Calculated properties

## gas-phase reaction Mg(tBu)2 → Mg(tBu) + tBu
ωB97M(2)//PBE0-D3(BJ) results
remark: not checked against measurements
BDE at 298 K: 193.2 kJ mol⁻¹

## the gas-phase reaction TaCl5(C2H4) → TaCl5 + C2H4
PBE0-D3(BJ) results
remark: not checked against measurements
BDE at 298 K: 27.0 kJ mol⁻¹
reaction entropy ΔSr (298 K, 1 bar): 144 J/(mol K)

## gas-phase reaction AlH2(OEt) → AlH2 + OEt
CCSD(T)//PBE0-D3(BJ) results
remark: not checked against measurements
BDE at 298 K: 489.1 kJ mol⁻¹

## gas-phase reaction Nb(OiPr)5 → Nb(OiPr)4 + OiPr
ωB97M-V//PBE0-D3(BJ) results
remark: not checked against measurements
BDE at 298 K: 380.0 kJ mol⁻¹
Gibbs free energy of reaction at 298 K and 1 bar: 317 kJ mol⁻¹
Gibbs free energy of reaction at 500 K and 1 bar: 273 kJ mol⁻¹
Gibbs free energy of reaction at 700 K and 1 bar: 229 kJ mol⁻¹

## gas-phase reaction Te(OEt)2 → Te(OEt) + OEt
CCSD(T)//PBE0-D3(BJ) results
remark: not checked against measurements
BDE at 298 K: 243.4 kJ mol⁻¹

## the gas-phase reaction Sn(allyl)Cl3 → SnCl3 + allyl
ωB97M-V//PBE0-D3(BJ) results
remark: not checked against measurements
BDE at 298 K: 216.5 kJ mol⁻¹
Gibbs free energy of reaction at 298 K and 1 bar: 168 kJ mol⁻¹
Gibbs free energy of reaction at 500 K and 1 bar: 133 kJ mol⁻¹
Gibbs free energy of reaction at 700 K and 1 bar: 97 kJ mol⁻¹

## the gas-phase reaction Ti(OMe)4(NH3) → Ti(OMe)4 + NH3
PBE0-D3(BJ) results
remark: not checked against measurements
BDE at 298 K: 39.0 kJ mol⁻¹
reaction entropy ΔSr (298 K, 1 bar): 136 J/(mol K)

## the gas-phase reaction PMe2(tBu) → PMe2 + tBu
PBE0-D3(BJ) results
BDE at 298 K: 257.7 kJ mol⁻¹
reaction entropy ΔSr (298 K, 1 bar): 204 J/(mol K)

## the gas-phase reaction W(CO)5(NCMe) → W(CO)4(NCMe) + CO, NCMe: acetonitrile
ωB97M-V//PBE0-D3(BJ) results
remark: this method missed its lab check
BDE at 298 K: 169.3 kJ mol⁻¹
Gibbs free energy of reaction at 298 K and 1 bar: 116 kJ mol⁻¹
Gibbs free energy of reaction at 500 K and 1 bar: 79 kJ mol⁻¹
Gibbs free energy of reaction at 700 K and 1 bar: 41 kJ mol⁻¹

## gas-phase reaction Hf(NMe2)3(hmds) → Hf(NMe2)3 + hmds, hmds: bis(trimethylsilyl)amido
ωB97M-V//PBE0-D3(BJ) results
remark: not checked against measurements
BDE at 298 K: 493.8 kJ mol⁻¹
Gibbs free energy of reaction at 298 K and 1 bar: 425 kJ mol⁻¹
Gibbs free energy of reaction at 500 K and 1 bar: 378 kJ mol⁻¹
Gibbs free energy of reaction at 700 K and 1 bar: 331 kJ mol⁻¹

## gas-phase reaction MoBr → Mo + Br
CCSD(T)//PBE0-D3(BJ) results
BDE at 298 K: 309.8 kJ mol⁻¹

## gas-phase reaction AsCl2(OiPr) → AsCl2 + OiPr
ωB97M(2)//PBE0-D3(BJ) results
remark: not checked against measurements
BDE at 298 K: 327.9 kJ mol⁻¹

## gas-phase reaction BrF3 → BrF2 + F
ωB97M-V//PBE0-D3(BJ) results
remark: not checked against measurements
BDE at 298 K: 234.7 kJ mol⁻¹
Gibbs free energy of reaction at 298 K and 1 bar: 193 kJ mol⁻¹
Gibbs free energy of reaction at 500 K and 1 bar: 164 kJ mol⁻¹
Gibbs free energy of reaction at 700 K and 1 bar: 136 kJ mol⁻¹

## gas-phase reaction GaMe2(OiPr) → GaMe2 + OiPr
ωB97M(2)//PBE0-D3(BJ) results
remark: not checked against measurements
BDE at 298 K: 412.7 kJ mol⁻¹

## gas-phase reaction HfF4(AsH3) → HfF4 + AsH3
r²SCAN-D4//PBE0-D3(BJ) results
remark: not checked against measurements
BDE at 298 K: 29.0 kJ mol⁻¹

## gas-phase reaction SbF2 → SbF + F
ωB97M(2)//PBE0-D3(BJ) results
BDE at 298 K: 440.0 kJ mol⁻¹

## gas-phase reaction SiBr(NMe2)3 → Si(NMe2)3 + Br
ωB97M(2)//PBE0-D3(BJ) results
BDE at 298 K: 429.0 kJ mol⁻¹

## gas-phase reaction GeCl3(NHiPr) → GeCl3 + NHiPr
CCSD(T)//PBE0-D3(BJ) results
remark: not checked against measurements
BDE at 298 K: 342.3 kJ mol⁻¹

## gas-phase reaction Li(iPrCp) → Li + iPrCp
CCSD(T)//PBE0-D3(BJ) results
remark: not checked against measurements
BDE at 298 K: 347.7 kJ mol⁻¹

## the gas-phase reaction SbH → Sb + H
r²SCAN-D4//PBE0-D3(BJ) results
BDE at 298 K: 247.7 kJ mol⁻¹

## gas-phase reaction SiMe4 → SiMe3 + Me
CCSD(T)//PBE0-D3(BJ) results
BDE at 298 K: 384.4 kJ mol⁻¹

## the gas-phase reaction WF6 → WF5 + F
CCSD(T)//PBE0-D3(BJ) results
BDE at 298 K: 492.6 kJ mol⁻¹

## gas-phase reaction Fe(mmp)2 → Fe(mmp) + mmp, mmp: 1-methoxy-2-methyl-2-propoxo
ωB97M-V//PBE0-D3(BJ) results
remark: not checked against measurements
BDE at 298 K: 460.1 kJ mol⁻¹
Gibbs free energy of reaction at 298 K and 1 bar: 398 kJ mol⁻¹
Gibbs free energy of reaction at 500 K and 1 bar: 353 kJ mol⁻¹
Gibbs free energy of reaction at 700 K and 1 bar: 309 kJ mol⁻¹

## gas-phase reaction CrF4 → CrF3 + F
ωB97M-V//PBE0-D3(BJ) results
BDE at 298 K: 360.6 kJ mol⁻¹
Gibbs free energy of reaction at 298 K and 1 bar: 316 kJ mol⁻¹
Gibbs free energy of reaction at 500 K and 1 bar: 287 kJ mol⁻¹
Gibbs free energy of reaction at 700 K and 1 bar: 257 kJ mol⁻¹

## gas-phase reaction LaCl2(OEt) → LaCl2 + OEt
PBE0-D3(BJ) results
remark: not checked against measurements
BDE at 298 K: 469.1 kJ mol⁻¹
reaction entropy ΔSr (298 K, 1 bar): 166 J/(mol K)

## gas-phase reaction Ag(hfac)(PMe3) → Ag(hfac) + PMe3, hfac: hexafluoroacetylacetonato
CCSD(T)//PBE0-D3(BJ) results
remark: not checked against measurements
BDE at 298 K: 170.2 kJ mol⁻¹

## gas-phase reaction BCl2(NHiPr) → BCl2 + NHiPr
PBE0-D3(BJ) results
remark: not checked against measurements
BDE at 298 K: 535.8 kJ mol⁻¹
reaction entropy ΔSr (298 K, 1 bar): 195 J/(mol K)

## gas-phase reaction RhCl → Rh + Cl
r²SCAN-D4//PBE0-D3(BJ) results
remark: not checked against measurements; spin-orbit coupling is treated only roughly; a ground state's spin is unsure
BDE at 298 K: 388.7 kJ mol⁻¹

## gas-phase reaction IrCp(C2Me2)(CO) → IrCp(C2Me2) + CO, C2Me2: 2-butyne
CCSD(T)//PBE0-D3(BJ) results
remark: not checked against measurements
BDE at 298 K: 102.4 kJ mol⁻¹

## the gas-phase reaction AlCl(OiPr)2 → Al(OiPr)2 + Cl
ωB97M(2)//PBE0-D3(BJ) results
remark: not checked against measurements
BDE at 298 K: 495.7 kJ mol⁻¹

## gas-phase reaction Y(OiPr)3 → Y(OiPr)2 + OiPr
PBE0-D3(BJ) results
remark: not checked against measurements
BDE at 298 K: 439.7 kJ mol⁻¹
reaction entropy ΔSr (298 K, 1 bar): 162 J/(mol K)

## gas-phase reaction CH2Br2 → CH2Br + Br
CCSD(T)//PBE0-D3(BJ) results
BDE at 298 K: 269.3 kJ mol⁻¹